Simulation summary

When AcCuTeO6 in P312 is calculated with r²SCAN (remark: doubtful), the hole mass (harmonic mean over directions) is 4.978 m_e.